First-principles data

[PBEsol] Mo in No. 229, magnesium as a solute on the (110) face, unreconstructed, with the step along [1-11], on the vicinal (5 4 -1) surface with terraces 11.5 Å wide, one Mg per 8.1 Å of step, with Mg in place of a top-layer Mo atom in the terrace's middle (remark: converged only to about 0.04 eV): work function minus that of the bare surface = -0.04 eV
[PBEsol] AlNi in No. 221, N adatom on the (110) surface, unreconstructed, with the step along [1-11], on the vicinal (5 4 -1) surface with terraces 10.5 Å wide, one N per 9.9 Å of step, with N at the step, bonded to 1 Al of the step's edge, 1 Al of the terrace, 1 Ni of the step's foot and 1 Al of the step's foot (remark: converged only to about 0.04 eV): work function minus that of the bare surface = -0.03 eV